Calculated properties

the Bethe-Salpeter equation for an X-ray absorption spectrum (on r2SCAN's bands) run on La(CO3)(NO3) (P-6m2) finished: cross-section at the first peak of the N K edge by the Bethe-Salpeter equation = 6.98 Mb
the Bethe-Salpeter equation for an X-ray absorption spectrum (on r2SCAN's bands) run on (NF3)(CF4) (R3m) finished: cross-section at the first peak of the N K edge by the Bethe-Salpeter equation = 24.8 Mb
the Bethe-Salpeter equation for an X-ray absorption spectrum (on r2SCAN's bands) run on disilicon dinitride oxide (Si2ON2) (Cmc21) finished: cross-section at the first peak of the N K edge by the Bethe-Salpeter equation = 3.84 Mb
the Bethe-Salpeter equation for an X-ray absorption spectrum (on r2SCAN's bands) run on ZnGaNOF6 (Pnma), element: N finished: cross-section at the first peak of the N K edge by the Bethe-Salpeter equation = 10.53 Mb
the Bethe-Salpeter equation for an X-ray absorption spectrum (on r2SCAN's bands) run on (CF4)(NOF3) (P1) finished: cross-section at the first peak of the N K edge by the Bethe-Salpeter equation = 17.56 Mb